Simulation summary

## Si(111):H (1 H per top Si), etch step (*Si)GeH2F + HCl(g) → *SiH + GeH2ClF(g) (HCl breaking the last Ge-Si back bond), 1.15 nm² cell
r²SCAN+rVV10 results
Ge-Cl distance at the transition state (a bond that the reaction forms): 2.61 Å
Si-H distance at the transition state (a bond that the reaction forms): 1.79 Å
chlorine–hydrogen separation in the transition state for the bond that breaks: 1.81 angstrom
germanium–silicon separation in the transition state for the bond that breaks: 2.69 angstrom
lower limit on the imaginary-mode frequency ν$_{i}$ at the saddle point: 726 cm⁻¹